Simulation summary

formula; symmetry; system; theory; calculated bandgap energy [eV]
IrAsTe; Pmn2₁, no. 31; -; PBEsol; 0.00
Bi₂Sn₂Mg; Cmc2₁, no. 36; -; HSE06; 0.00
CoFe₅; P2/m, no. 10; -; PBEsol; 0.00
ordered HfSe₁.₈Te₀.₂; P3m1, no. 156; +1% biaxial strain in the (0001) plane; TM; 0.00
C₆Br₈O₄; P1̄, no. 2; at 3 GPa; DD-r²SCANH; 4.07
NiPtCoSi₃; Pmm2, no. 25; -1.2% uniaxial strain along [100]; AM05; 0.00
InHg₂CuS₄; Pmn2₁, no. 31; -; PBEsol; 0.00
AlGa₄N₂As₃; R3m, no. 160; +2% biaxial strain in the (0001) plane; r2SCAN; 0.00